Calculated properties

TaB2 (space group P6/mmm), Pt on Ta's site / r2SCAN / Bader charge on Pt -0.47 e / magnetic moment on the Pt atom 0 μB / relaxation volume 5.1 Å³ / nearest Pt–B separation 2.12 Å / nearest Pt–Ta separation 2.63 Å
Pd2Si (palladium silicide) (space group #189), Pt hopping between interstitial positions / r2SCAN / QTAIM charge of Pt in the ground-state configuration -1.18 e / μ(Pt) in the lowest-energy state 0 μB / relaxation volume in the lowest-energy state 19.0 Å³ / d_min(Pt-Si) in the lowest-energy configuration 2.36 Å / d_min(Pt-Pd) in the lowest-energy configuration 2.73 Å
Pt interstitial in hydrogenated amorphous silicon carbonitride (a-SiCN:H, 39 at.% H), charge: 0, configurational average over supercells / r2SCAN (remark: the glass is a bond-switching model) / Bader charge of Pt at the transition state of migration -0.38 e / total spin moment at the transition state (TS) of the hop 0.0 μB / nearest-neighbor distance of Pt at the transition state of migration 1.75 Å / strain energy of the glass at the transition state of migration 2.58 eV
pristine platinum (111) substrate, surface Pt atom (bonded to 9 Pt, and to N of the adsorbate; 0.2 Å above the adsorbate-free surface's top heavy atom; one of 2 alike) beside intact adsorbed SiMe2(NMe2)2, surface coverage 0.94 nm⁻² / r2SCAN on r2SCAN+rVV10 geometries / Q_Bader of Pt (ground state) 0.08 e / Q_Bader of Pt (final state, incl. core-hole charge) 0.11 e